First-principles data

Pd3CoTi8 in P4/mmm, no. 123 / MACE-MPA-0 (machine-learned potential) / lowest zone-centre optic mode frequency (negative when imaginary): 49.06 cm-1
Hg2TlRbSb2 in P-3m1, no. 164 / MACE-MPA-0+D3(BJ) (machine-learned potential) / lowest zone-centre optic mode frequency (negative when imaginary): 20.10 cm-1
MgBa5 in P4/mmm, no. 123 / PBEsol / lowest zone-centre optic mode frequency (negative when imaginary): 29.32 cm-1
B7N4P3 in I-4m2, no. 119 / PET-MAD-S 1.6 (machine-learned potential) / lowest zone-centre optic mode frequency (negative when imaginary): 195.0 cm-1
Al2Ga5As3Sb4 in R3m, no. 160 / PET-OMAD-S (machine-learned potential) / lowest zone-centre optic mode frequency (negative when imaginary): 28.35 cm-1
MgSn2P2 in R-3m / HSE06 / lowest zone-centre optic mode frequency (negative when imaginary): 73.93 cm-1
Ru2Te in P63/mmc, no. 194 / PBEsol / lowest zone-centre optic mode frequency (negative when imaginary): 95.80 cm-1
InRh2Mn in P4/mmm, no. 123, under biaxial strain of +2% in the (001) plane / SevenNet-0 (machine-learned potential) / lowest zone-centre optic mode frequency (negative when imaginary): 113.6 cm-1
VNbK2S4 in P-6m2, no. 187 / r²SCAN / lowest zone-centre optic mode frequency (negative when imaginary): 57.90 cm-1
rocksalt lutetium bismuthide in Fm-3m, no. 225, -1% strain applied along the [001] axis / rev-vdW-DF2 (remark: doubtful: the pseudopotential, basis or grid may have caused an error) / lowest zone-centre optic mode frequency (negative when imaginary): 115.8 cm-1
Sc5SbBi4 in I4/m, no. 87 / MACE-MPA-0 (machine-learned potential) / lowest zone-centre optic mode frequency (negative when imaginary): 48.33 cm-1
PtNi5Ir4 in Amm2, no. 38 / PET-OMat-S (machine-learned potential) / lowest zone-centre optic mode frequency (negative when imaginary): 77.11 cm-1
Co3Fe2Pd2 in R3m, no. 160 / SevenNet-0 (machine-learned potential) / lowest zone-centre optic mode frequency (negative when imaginary): 30.58 cm-1
C10H10Fe in P21/c, at 1 GPa / r2SCAN+D3(BJ) / lowest zone-centre optic mode frequency (negative when imaginary): 51.47 cm-1
AlNbO4 in P21212 / vdW-DF-cx / lowest zone-centre optic mode frequency (negative when imaginary): 141.4 cm-1
C2H4Sb4 in Cc, no. 9, external pressure of 1.5 GPa / PET-MAD-S 1.6+D3(BJ) (machine-learned potential) / lowest zone-centre optic mode frequency (negative when imaginary): 49.53 cm-1
C23H11F5O2S2 in P-1, no. 2, external pressure of 2 GPa / r2SCAN+D3(BJ) / lowest zone-centre optic mode frequency (negative when imaginary): 43.04 cm-1
Al5GaInN7 in R3m, no. 160 / PET-OMAD-S (machine-learned potential) / lowest zone-centre optic mode frequency (negative when imaginary): 61.95 cm-1
CuPdPt2Sc4 in R-3m, no. 166 / PET-OMat-S (machine-learned potential) / lowest zone-centre optic mode frequency (negative when imaginary): 53.76 cm-1
La3Ca3As2PS3 in Cm, no. 8 / PET-MAD-S 1.6 (machine-learned potential) / lowest zone-centre optic mode frequency (negative when imaginary): 85.52 cm-1
Be2CuInTe4 in I-42m / PBEsol / lowest zone-centre optic mode frequency (negative when imaginary): 66.91 cm-1
RhCdBr6 in R-3, no. 148 / SevenNet-0 (machine-learned potential) / lowest zone-centre optic mode frequency (negative when imaginary): 38.51 cm-1
C6Cl4S4 in P21/c, no. 14 / r2SCAN+D3(BJ) / lowest zone-centre optic mode frequency (negative when imaginary): 24.76 cm-1
CdAlLi6Ca8 in Cmmm, no. 65 / SevenNet-l3i5 (machine-learned potential) / lowest zone-centre optic mode frequency (negative when imaginary): 35.47 cm-1
Hf4CoNi3Si4 in Pm / MACE-MPA-0 (machine-learned potential) / lowest zone-centre optic mode frequency (negative when imaginary): 80.36 cm-1
NiPt2Mo3Si3 in P3m1, no. 156 / PBEsol / lowest zone-centre optic mode frequency (negative when imaginary): 47.21 cm-1
ordered CuBa0.5Sr0.25Ca0.25Bi in C2/m, no. 12 / PBEsol / lowest zone-centre optic mode frequency (negative when imaginary): 43.35 cm-1
CdSnP2 (cadmium tin phosphide) in P-4m2, no. 115 / SevenNet-l3i5 (machine-learned potential) / lowest zone-centre optic mode frequency (negative when imaginary): 62.35 cm-1
Sn4Cu2Ag in C2/m, no. 12 / HSE06 / lowest zone-centre optic mode frequency (negative when imaginary): 50.73 cm-1
AlKTe2 in Cccm, no. 66 / SevenNet-l3i5+D3(BJ) (machine-learned potential) / lowest zone-centre optic mode frequency (negative when imaginary): 45.02 cm-1
CuAg7 in Fmmm, no. 69 / PET-OMat-S (machine-learned potential) / lowest zone-centre optic mode frequency (negative when imaginary): 54.28 cm-1
Ru3CoMn2Ca3Sb6 in F222, no. 22 / MACE-MPA-0 (machine-learned potential) / lowest zone-centre optic mode frequency (negative when imaginary): 23.86 cm-1